DFT results

Compound & Space group & System & Functional & Remark & Result \\
\hline
La4N3 & I4/mmm & - & PBEsol & - & frequency of the lowest Γ-point optical mode (negative values denote imaginary frequencies) 90.68 cm-1; ab-plane electron-phonon resistivity at 300 K 34.27 uOhm cm; e-ph resistivity at 300 K (I ∥ c) 53.53 uOhm cm; λ$_e$-ph 0.562; mean free path of electrons at 300 K 4.268 nm \\
ordered AlP$_{0.5}$Sb$_{0.5}$ & R3m & - & r2SCAN & - & frequency of the lowest Γ-point optical mode (negative values denote imaginary frequencies) 47.46 cm-1 \\
Ni$_5$Sn & Cmmm & - & PBEsol & - & atomic volume 11.7 Å³/atom \\
InGa3PAs3 & Pmm2 & - & HSE06 & - & a-axis lattice constant 4.055 Å; b-axis lattice constant 8.101 Å; unit-cell parameter c 5.742 Å; crystallographic density D$_x$ 5.103 g/cm³; mean nearest-neighbour distance 2.437 Å; average nearest-neighbor distance around As (CN = 4) 2.493 Å \\
Zr$_2$SSe$_2$Te & Pm & - & HSE12 & - & theoretical smallest direct gap 0.831 eV \\
Ga$_2$SiSe & I$\bar{4}$2d & (100) in-plane biaxial strain of -0.5% & r2SCAN & - & E$_{strain}$ 0.366 meV atom⁻¹; mean in-plane stress (negative in compression) -0.510 GPa \\
ordered Sn$_{0.5}$Ge$_{0.5}$ & Pmm2 & - & PBEsol & without LO-TO splitting & top zone-centre optical mode 234 cm-1 \\
Br₄F₄K₃Rb & #38 & - & PBEsol & - & ε$_s$ 8.7 \\
Ba2ZrTiN4 & P4mm & - & HSE06 & - & theoretical E$_{gap}$ 1.95 eV \\
K2MgZn2Se4 & C2/m & - & r2SCAN+D4 & - & mean clamped-ion dielectric constant 4.747; n$_∞$ (orientational average) 2.179 \\
AlSbO$_4$ & P3$_1$21 & cell parameters taken from AlAsO$_4$ & HSE06+BSE & - & E$_b$ (lowest direct exciton) 1.147 eV; photon energy of the first optically allowed exciton resonance 3.665 eV; RI at 589 nm (incl. excitons) 1.828 \\
B$_2$SiGe$_3$P$_2$ & C2 & - & RPA@r2SCAN & - & alloy formation enthalpy from the I$\bar{4}$2d parent compounds BSi$_2$P and BGe$_2$P 0.834 meV atom⁻¹ \\
InGa$_2$P$_3$ & Cmc2$_1$ & (100) in-plane biaxial strain of -1.2% & PBEsol & - & frequency of the lowest Γ-point optical mode (negative values denote imaginary frequencies) 49.96 cm-1 \\
Mg$_2$Cd$_3$Se$_2$Te$_3$ & Imm2 & - & SevenNet-l3i5 (machine-learned potential) & - & atomic volume 32.8 Å³/atom \\
Sc$_2$PO & R$\bar{3}$m & - & PBEsol & - & direction-averaged ρλ 13.12 10⁻¹⁶ Ω m²; basal-plane ρλ 14.27 10⁻¹⁶ Ω m²; ρλ along the c-axis 11.28 10⁻¹⁶ Ω m²; Hill-averaged Poisson ratio 0.253; longitudinal sound speed in the polycrystalline material 7.702 km s⁻¹; v$_t$ (polycrystal) 4.431 km s⁻¹ \\
CaMgNb$_2$B$_8$ & Immm & - & r2SCAN & - & atomic volume 10.0 Å³/atom \\